r2SCAN shifted to the HSE06 gap run on Cu5O2(SeO3)2Cl2 (space group P2_1/c) finished: refractive index at 589 nm (at 30° from a) = 2.14, refractive index at 589 nm (along b) = 2.22, refractive index at 589 nm (at 24° from c) = 2.26
r2SCAN+rVV10 shifted to the HSE06 gap run on Ca2EuBi2 (space group P-3m1) finished: refractive index at 589 nm (across c) = 2.79, refractive index at 589 nm (along c) = 3.12